Simulation summary

W5Si3 (pentatungsten trisilicide) in #129 by DFT-r2SCAN -> ρλ product 27.6 10⁻¹⁶ Ω m², ρλ along the best axis 21.4 10⁻¹⁶ Ω m², resistivity–mean free path product along the least favorable axis 65.3 10⁻¹⁶ Ω m², majority-minus-minority spin polarisation of the current 0.00 %
Ni7Si in #225 by DFT-PBEsol -> ρλ product 8.1 10⁻¹⁶ Ω m², ρλ along the best axis 8.1 10⁻¹⁶ Ω m², resistivity–mean free path product along the least favorable axis 8.1 10⁻¹⁶ Ω m², majority-minus-minority spin polarisation of the current -15 %
Re5RuAl7 in #129 by DFT-PBEsol -> ρλ product 88.6 10⁻¹⁶ Ω m², ρλ along the best axis 60.5 10⁻¹⁶ Ω m², majority-minus-minority spin polarisation of the current 0.00 %
TaW3N6 in #31 by DFT-r2SCAN -> ρλ product 67.4 10⁻¹⁶ Ω m², ρλ along the best axis 22.9 10⁻¹⁶ Ω m², majority-minus-minority spin polarisation of the current 0.00 %
WNiPt in C2/c by DFT-r2SCAN -> ρλ product 12.1 10⁻¹⁶ Ω m², ρλ along the best axis 7.3 10⁻¹⁶ Ω m², resistivity–mean free path product along the least favorable axis 29.8 10⁻¹⁶ Ω m², majority-minus-minority spin polarisation of the current 0.00 %
Th4TiN5 in #71 by DFT-r2SCAN -> ρλ product 18.5 10⁻¹⁶ Ω m², ρλ along the best axis 14.4 10⁻¹⁶ Ω m², resistivity–mean free path product along the least favorable axis 31.5 10⁻¹⁶ Ω m², majority-minus-minority spin polarisation of the current 0.00 %
Hf4AsN4Te in #187 by DFT-r2SCAN -> ρλ product 36.8 10⁻¹⁶ Ω m², ρλ along the best axis 24.5 10⁻¹⁶ Ω m², majority-minus-minority spin polarisation of the current 0.00 %
WN (tungsten mononitride) in #221 by DFT-r2SCAN -> ρλ product 12.0 10⁻¹⁶ Ω m², ρλ along the best axis 12.0 10⁻¹⁶ Ω m², resistivity–mean free path product along the least favorable axis 12.0 10⁻¹⁶ Ω m², majority-minus-minority spin polarisation of the current 0.00 %
Ti2TaC2N in P63/mmc by DFT-r2SCAN -> ρλ product 37.5 10⁻¹⁶ Ω m², ρλ along the best axis 33.9 10⁻¹⁶ Ω m², resistivity–mean free path product along the least favorable axis 47.5 10⁻¹⁶ Ω m², majority-minus-minority spin polarisation of the current 0.00 %
Zr9C6As4 in #164 by DFT-r2SCAN -> ρλ product 20.3 10⁻¹⁶ Ω m², ρλ along the best axis 14.9 10⁻¹⁶ Ω m², resistivity–mean free path product along the least favorable axis 75.2 10⁻¹⁶ Ω m², majority-minus-minority spin polarisation of the current 0.00 %
Hf9N8Te8 in #166 by DFT-r2SCAN -> ρλ product 34.7 10⁻¹⁶ Ω m², ρλ along the best axis 23.7 10⁻¹⁶ Ω m², resistivity–mean free path product along the least favorable axis 432.6 10⁻¹⁶ Ω m², majority-minus-minority spin polarisation of the current 0.00 %
Zr8GeSi7 in #8 by DFT-r2SCAN -> ρλ product 33.4 10⁻¹⁶ Ω m², ρλ along the best axis 31.9 10⁻¹⁶ Ω m², resistivity–mean free path product along the least favorable axis 35.4 10⁻¹⁶ Ω m², majority-minus-minority spin polarisation of the current 0.00 %